First-principles data

Within optB88-vdW//rev-vdW-DF2, the bond scission of adsorbed CH2CCH that gives CH2CC* and H* on iridium (211) (remark: not checked against measurements) is found to have a reaction energy for separately adsorbed reactants and products of -0.35 eV.

Within RPBE//r2SCAN+rVV10, the reaction SiH3* → SiH2* + H* (decomposition of an adsorbed fragment; the group's H moves to a surface Ge atom that is bonded to its site, and its Si atom bonds to a surface Ge atom that is bonded to its site) at neighbouring atoms of two dimers in one row (Ge-SiH3 and Ge-H) on otherwise clean germanium (001)-(2×1) surface (cell cross-section 2.56 nm² parallel to the surface) (remark: not checked against measurements; a state with two lone dangling bonds may have a lower, spin-polarized form) is found to have a reaction energy ΔE of 0.50 eV.

The etch step *TiF + *F → TiF2(g) (the Ti is an adatom, and takes F from the terrace) on Ti(0001) with 7.6×10¹⁴ F/cm² on its terrace (simulation cell with a 1.19 nm² cross-section parallel to the surface) was studied in RPBE//r2SCAN+rVV10 (remark: not checked against measurements; its electronic state is in doubt; r2SCAN+rVV10's magnetism here may be an artefact; the initial surface has a lower form), where its ΔE_rxn (to adsorbed products) equals 0.21 eV and its E_rxn to the adsorbed product (lowest-energy configuration found) equals 0.11 eV.

Within r2SCAN+rVV10//rev-vdW-DF2, CH3CHCHC* dissociation to CH3CCHC* + H* on the IrAl(110) surface exposing both Al and Ir (remark: not checked against measurements) is found to have a reaction energy for separately adsorbed reactants and products of 0.03 eV.

Within optB88-vdW//rev-vdW-DF2, the reaction Ru(EtCp)(dmpd)* + O* → Ru(dmpd)* + cyclo[C(CH2CH3)(O)CHCHCHCH]* on Ru(10-15) (dmpd: 2,4-dimethylpentadienyl) (remark: this method puts whole depositions too far uphill) is found to have a reaction energy for separately adsorbed reactants and products of -0.31 eV.

The reaction [C2H3O2]* + Ru(EtCp)(dmpd) → dmpd* + [C2H3O2]Ru(EtCp)* (Ru(EtCp)(dmpd) = (2,4-dimethylpentadienyl)(ethylcyclopentadienyl)ruthenium) at a full inhibitor layer of acetic acid (bound by AcOH + OH* → C2H3O2* + H2O; 3.4 per nm²) on amorphous SiO2 with 4.1 OH/nm² (cell footprint 1.45 nm²) was studied in r2SCAN+rVV10 (remark: not checked against measurements; one patch of a glass that a learned potential made; the slab has a lower form), where its adsorbed-product state energy with respect to the isolated reactants equals 0.16 eV and its ΔEr for non-interacting reactants going to non-interacting products equals 2.10 eV.

Within rev-vdW-DF2, the elementary step SiH2OCH(CH3)2* → CH3CH(CH3)O* + SiH2* over the Si termination of C49-TiSi2(021) indexed with a < c < b (remark: not checked against measurements) is found to have a reaction energy for separately adsorbed reactants and products of -0.42 eV.

Within r2SCAN+rVV10//rev-vdW-DF2, decomposition of adsorbed RhCl(PF3) to adsorbed RhCl and adsorbed PF3 on Rh(111) with 6.0 preadsorbed Cl atoms per nm² (1.01 nm² of surface per periodic cell) (remark: this method puts whole depositions too far uphill; the layer rearranges into a higher form than its reference, and a lower one may exist; an adsorbed state may be short-lived; the slab's lower magnetic state isn't used) is found to have a reaction energy for separately adsorbed reactants and products of -0.18 eV.

Within rev-vdW-DF2, the bond scission of adsorbed CH3CH(CH3)NC(CH3)N that gives CH3C(CH3)NC(CH3)N* and H* on copper (111) (remark: not checked against measurements) is found to have a reaction energy for separately adsorbed reactants and products of 0.44 eV.

The reaction O-H* + Ru(tmm)(CO)3 → O-Ru(CO)3(tmm·H)* (Ru(tmm)(CO)3 = tricarbonyl(trimethylenemethane)ruthenium) on amorphous WO3 with 4.1 OH per nm² (a model of tungsten's native oxide) (1.46 nm² cell) was studied in ωB97M-V//r2SCAN+rVV10 (remark: not checked against measurements; one patch of a glass that a learned potential made), where its adsorbed-product state energy with respect to the isolated reactants equals -1.23 eV.

Within rev-vdW-DF2//r2SCAN+rVV10, the reaction [C2H5O]* + Mo(NtBu)2(NMe2)2 → NMe2* + [C2H5O]Mo(NtBu)2(NMe2) (Mo(NtBu)2(NMe2)2 = bis(tert-butylimido)bis(dimethylamido)molybdenum) at a full inhibitor layer of ethanol (bound by EtOH → C2H5O* + ½ H2; 6.7 per nm²) on bare tungsten(110) (cell footprint 1.48 nm²) (remark: not checked against measurements) is found to have an adsorbed-product state energy with respect to the isolated reactants of 0.37 eV.

Within r2SCAN+rVV10//rev-vdW-DF2, the bond scission of adsorbed BH2F that gives BHF* and H* on molybdenum (110) (remark: not checked against measurements) is found to have a reaction energy for separately adsorbed reactants and products of -0.35 eV.